{"compound": "ClF₃ on a GaN(0001) slab with NH₂ on three out of four top Ga atoms and NH₃ on the others", "system": "molecularly adsorbed at 0.95 per nm²", "method": "r²SCAN+rVV10", "remark": "the slab has an unscreened polarization field; at best metastable, as a reacted form is lower in r2SCAN+rVV10", "shortest interfacial Cl-N bond, adsorbate Cl to substrate N [Å]": 2.18, "shortest N-H···F hydrogen bond length, from surface H to acceptor F [Å]": 1.85, "largest change in Cl–F bond distance upon adsorption [Å]": 0.131}